| formula | system | functional | remark | ΔE_elec (septet minus quintet) [eV] |
|---|---|---|---|---|
| gaseous MoH⁻ | quintet, anion of: molybdenum monohydride | B2GP-PLYP-D3(BJ)//ωB97X-D3(BJ) | a ground state's spin is unsure; spin-contaminated | 0.12 |
| gaseous MoCl(NCMe)⁻ | quintet, anion of: (acetonitrile)chloromolybdenum | B2GP-PLYP-D3(BJ)//ωB97X-D3(BJ) | - | 0.41 |
| gaseous Cr(OH)⁻ | quintet, anion of: hydroxochromium | PBE0-D3(BJ)//ωB97X-D3(BJ) | - | 0.18 |
| gaseous Mo(NH2)⁻ | quintet, anion of: amidomolybdenum | B2GP-PLYP-D3(BJ)//ωB97X-D3(BJ) | - | 0.32 |
| gaseous Mn(allyl)2⁻ | quintet, anion of: bis(allyl)manganese | ωB97M-V//ωB97X-D3(BJ) | a ground state's spin is unsure | 0.33 |
| gaseous MnCp(OH)⁻ | quintet, anion of: (cyclopentadienyl)(hydroxo)manganese | B2GP-PLYP-D3(BJ)//ωB97X-D3(BJ) | spin-contaminated | 0.16 |
| gaseous Fe(acac)⁻ | quintet, anion of: (acetylacetonato)iron | PBE0-D3(BJ)//ωB97X-D3(BJ) | - | 0.16 |